{"compound": "gas-phase dissociative electron attachment e⁻ + Se(NH2)(NHtBu) → Se(NH2)⁻ + NHtBu", "method": "B2GP-PLYP-D3(BJ)//ωB97X-D3(BJ)", "remark": "not checked against measurements", "0 K thermochemical limit for the reaction [eV]": 0.86}
{"compound": "gas-phase dissociative electron attachment e⁻ + ScEt2(OH) → ScEt(OH)⁻ + C2H5", "method": "CCSD(T)//ωB97X-D3(BJ)", "remark": "not checked against measurements", "0 K thermochemical limit for the reaction [eV]": 2.02}